DFT results

N substituting for O in MoOCl4 (space group I4) (1 in 4) was studied in DD-r²SCANH (remark: doubtful: the cell's symmetry or starting geometry may have kept it from a lower structure), where its calculated gap between filled and empty levels equals 0.000 eV.

Within HSE06, a neutral C interstitial in Ni6In2C (space group Fm-3m) (36-atom cell, from the pure elements) (remark: doubtful: it includes the strain energy of another functional's geometry) is found to have a defect formation energy of 0.71 eV.

Within r2SCAN, In6PSb5 (space group C2/m) is found to have a calculated band gap of 0.00 eV.

A sheet of Sb2OSSe (space group C2/m) (2-layer-thick film) was studied in HISS+SOC, where its calculated smallest direct gap equals 2.438 eV.

Within HSE06, the (100) surface plane of In2Al3P3As2 (space group Imm2) (slab thickness = 8.1 Å) is found to have an electron affinity of 3.94 eV.

Within MGGAC, BaLaTe2 (space group R-3m) is found to have a density of states within about 0.2 eV of the Fermi level of 0.504 states/eV per atom and a mean Fermi velocity of 5.052 10⁵ m/s.

Within r2SCAN, the (100) surface of BaRhIrSn2 (space group P4/nmm) (6.9 Å film) is found to have a density of states within about 0.2 eV of the Fermi level of 0.571 states/eV per atom.

A neutral Cd interstitial in MgCdZn6O8 (space group Pm) (32-atom cell) was studied in r2SCAN, where its largest shift of a host atom equals 0.994 Å.

Pt5Zn2Al (space group Pbam) was studied in PBEsol, where its energy of formation equals -0.62 eV per atom.

Neutral antisite Zn on the Pt sublattice (Zn_Pt) (site 3 of 3) in Pt5PdZn2 (space group Pbam) (supercell size: 32 atoms) was studied in HSE06, where its density of states within about 0.4 eV of the Fermi level equals 0.585 states/eV per atom.

FeCoP4 (space group P2/m) was studied in r²SCAN+rVV10, where its density of states within about 0.4 eV of the Fermi level equals 0.182 states/eV per atom, its spin polarisation near the Fermi level equals 26.95 % and its largest spin moment on one atom equals 0.592 μB.

Within r2SCAN, Cd incorporated on the In sublattice (Cd_In) in BaAu2InBi (space group I-4m2) (1-in-5 replacement) is found to have a lattice constant a of 4.749 Å, a lattice constant c of 12.24 Å, a mean distance from the doped site to its 4 nearest neighbours of 2.972 Å and a change in volume per atom of -0.216 %.

The (001) surface plane of ScBiO3 (space group P21/c) (slab thickness = 11.3 Å) was studied in HSEsol+SOC, where its electron affinity equals 2.38 eV.

Within r2SCAN, Au2Ag7 (space group P-62m) is found to have an energy of formation of -0.02 eV per atom.

A neutral Cu-site vacancy (V_Cu) in SrScCuTe3 (space group Cmcm) (36-atom cell, μ_i = μ_i(pure element)) was studied in r²SCAN+SOC (remark: doubtful: it includes the strain energy of another functional's geometry), where its defect formation energy equals 0.22 eV.

Hg substituting for Ga in V2GaC (space group P63/mmc) (1 in 8) was studied in r²SCAN+SOC, where its density of states within about 0.4 eV of the Fermi level equals 0.576 states/eV per atom.

Ta incorporated on the vanadium sublattice (Ta_V) in TiV4W (space group F-43m) (1-in-16 replacement) was studied in r2SCAN, where its density of states within about 0.4 eV of the Fermi level equals 1.280 states/eV per atom.

A neutral Co-site vacancy (V_Co) (next to 2 Ag, 4 Co and 6 Cu) in Co3Ag2Cu3 (space group Cm) (24-atom cell, μ_i = μ_i(pure element)) was studied in PBEsol, where its defect formation energy equals 0.92 eV.

Within PBEsol, the (100) surface plane of LaAuO3 (space group P21/m) (slab thickness = 3.8 Å) is found to have a surface energy of 0.57 J/m².

Neutral antisite Ga on the P sublattice (Ga_P) (next to 4 Al) in In2GaAl4P7 (space group Imm2) (supercell size: 28 atoms) was studied in r2SCAN (remark: doubtful: the moment doesn't fit the electron count, so bands are partly filled on this k-mesh), where its net spin moment of the cell equals 1.778 μB and its largest spin moment on one atom equals 0.310 μB.

FeAl5 (space group I4/mcm) was studied in HISS, where its density of states within about 0.4 eV of the Fermi level equals 0.402 states/eV per atom.

Within r2SCAN, a neutral Zr vacancy in ZrAgCu (space group P-6m2) (36-atom cell) is found to have a density of states within about 0.4 eV of the Fermi level of 0.657 states/eV per atom.

CdSn4Te5 (space group I4/mmm) was studied in PBEsol, where its calculated band gap equals 0.00 eV.

Within SevenNet-0 (machine-learned potential), HfZr2Ir2Cu (space group C2/m) (remark: doubtful: it relaxed to a cell whose proportions differ from the given one's by over 8%) is found to have a shear modulus (Hill average) of 22.83 GPa, a Young's modulus (Hill average) of 65.21 GPa, a highest zone-centre vibration of the computed cell of 178.1 cm⁻¹, a Poisson's ratio (Hill average) of 0.428, a longitudinal speed of sound in a polycrystal of 3.809 km/s and a transverse speed of sound in a polycrystal of 1.352 km/s.